Simulation summary

TiC on 1.8 nm HfO2 and 0.4 nm SiO2, cap plane with 1 Al, oxygen plane with 2 N, contact plane with 4 Al by PBEsol => interface separation work (W_sep) 6.25 J/m^2
MOS structure with MoC gate, 1.2 nm HfO₂ dielectric and 0.4 nm SiO₂ interlayer (2 Al in the capping plane, 1 N in the O plane) by PBEsol => interface separation work (W_sep) 6.50 J/m^2